1. monoclinic CsKLiBiO₃ (P2₁/m): DFT (r2SCAN) shear modulus 10 GPa, Young's modulus 28 GPa